DFT results

According to r2SCAN on r2SCAN+rVV10 geometries, an F atom (bonded to C; F-C 1.30 Å; one of 2 alike) of intact adsorbed hexafluorobutadiene on pristine β-Si3N4(0001) (adsorption density 0.67 nm⁻²) (remark: the surface is metastable, as it has a lower form; at best metastable, as a reacted form is lower; less sure, as electrons probably drifted into a level that the hole pulls down) has a final-state Bader charge of F, including the core-hole charge of 0.08 e and a Bader electrons gained by the adsorbate upon core-hole creation (overestimates the charge transfer) of 0.25.
At the HSE06 level, an O vacancy in amorphous In-Ga-Sn oxide (In:Ga:Sn = 1:1:1) (mean over 3 sites with 1 In + 2 Ga around the O site, Fermi level at the conduction band minimum, against ½O2) (remark: a learned potential made the glass; not checked against measurements) shows a formation energy in charge state +2 of 2.57 eV.
At the PBEsol level, the band of the bend of OH bonded to Hf and Ru (mixed with the antisymmetric Ru-C stretch of CH bonded to two C and Ru; the lower in wavenumber of 2 such; one mode per cell) at the reacting site after the step O-H* + Ru(EtCp)(dmpd) → O-Ru(EtCp)* + Hdmpd (dmpd = 2,4-dimethylpentadienyl) on hydroxylated m-HfO2(-111) with 2.3 terminal and 2.3 bridging OH groups per nm² (lateral cell size 1.3 nm²) (remark: such values missed their lab check in r2SCAN+rVV10; the product may have lower forms) shows a harmonic vibrational frequency of 384 cm-1.
At the PBEsol level, iron cluster (n = 4) on a bare AlN(10-10) substrate (lowest-energy geometry found, no chemical reaction with the support) (remark: the same calculation in r2SCAN+rVV10 missed its lab check; the flat form isn't level) shows an Eb = [n E_adatom/slab − E_cluster/slab − (n − 1) E_slab]/n of 1.06 eV, a binding energy of one atom to the rest of the adsorbed cluster, relative to an isolated adatom (positive if bound) of 1.67 eV, an E_form per atom (vs. bulk metal) of 1.64 eV, an Eb = (E_slab + n E_atom − E_cluster/slab)/n of 4.01 eV and a splitting energy into 2-atom + 2-atom adsorbed clusters of 1.18 eV.
At the PBEsol + Landauer transport level, the (41-52) boundary between twin-related grains of WC-type TaN (remark: the same calculation in r2SCAN missed its lab check on pure metals' clean boundaries; a lower structure may exist; sensitive to the cell, as the crystal has few channels) shows a RA of 60.9 fΩ m², a R̄ of 72.8 % and an areal Landauer conductance of 0.01195 ×10¹⁵ S/m².
According to LAK on r2SCAN geometries, an H atom (neighbours Zn at 1.64 Å (which has 3 O), Zn at 1.78 Å (5 O); nearest O at 2.54 and 2.69 Å) at interstitial H (charge -1; as H on metal; nearest metals Zn at 1.6 Å, Zn at 1.8 Å, Zn at 2.7 Å, Zn at 3.0 Å and Ga at 3.1 Å) in amorphous 1:1:4 indium-gallium-zinc oxide (remark: such values missed their lab check, which had only other elements; a learned potential made the glass; usually not the lowest form at this charge) has a ²H quadrupole coupling constant C_Q of 0.053 MHz and a quadrupolar asymmetry parameter ηQ of 0.62.
According to r2SCAN, the N–Zr complex (N_O–Zr_Si) in α-quartz SiO2 (lowest-energy configuration for each charge state) (remark: depends on the cell's size; not checked against measurements) has a relaxation volume for q = +2, EF at the VBM of 5.5 Å3 and a trace of the relaxation volume tensor for q = +2, EF at the CBM of 35.4 Å3.
According to PBEsol at r2SCAN's lattice, the B–F complex (B_C–F_i) in 4H-SiC (4H structure, net charge +2, Cs-symmetric geometry) has a B–F bond length at the defect of 1.405 Å.
According to HSE06, substitutional Na on the Al site in α-Al2O3 (space group R-3c) (charge +1, spin 3/2, about C3 symmetry, nucleus: Al with 6 O at 1.81 to 2.03 Å, 1.88 Å from the atom with the most spin, mean of 3 alike) (remark: the ground state is unsure; the isotropic part lacks core polarization) has a principal ²⁷Al hyperfine coupling of smallest magnitude of -8.51 MHz, an intermediate-magnitude principal value of the ²⁷Al hyperfine tensor of -9.51 MHz and a largest-magnitude principal component of A(²⁷Al) of -9.66 MHz.
According to r2SCAN+rVV10//rev-vdW-DF2, the reaction Mo(CH2CHCH2)Cp(CO)2* → Mo(CH2CHCH2)Cp(CO)* + CO* on Mo(321) (remark: the same calculation in rev-vdW-DF2 missed its lab check; an adsorbate's ring lies on the surface, and has nearly left its metal) has a barrier height from the adsorbed reactant to the transition state of 0.50 eV.
According to HSE06, N on Si's site next to Se on Si's site in diamond cubic Si (space group Fd-3m) (charge 0, spin 1/2, about C3v symmetry, nucleus: Si with 4 Si at 2.36 Å, 5.88 Å from the atom with the most spin, mean of 6 alike) (remark: the cell is far too small for this state; sensitive to the k-mesh; the isotropic part lacks core polarization) has a smallest-magnitude principal value of the ²⁹Si hyperfine tensor of -15.2 MHz, a ²⁹Si hyperfine parameter A2 (principal values ordered by magnitude) of -15.4 MHz and a ²⁹Si A-tensor eigenvalue of greatest magnitude of -16.5 MHz.
According to HSE06 on r2SCAN geometries, a Ga atom (bonded to 4 O; 3.95 Å from the defect) at an O vacancy (charge +2; the missing O was bonded to 3 Ga; nearest metals Ga at 2.0 Å, Ga at 2.0 Å, Ga at 2.3 Å, Ga at 2.8 Å and Ga at 3.0 Å) in amorphous indium gallium oxide with an atomic In:Ga ratio of 1:5 (remark: such values missed their lab check; a learned potential made the glass) has a ⁷¹Ga quadrupolar coupling constant C_Q of 16.1 MHz.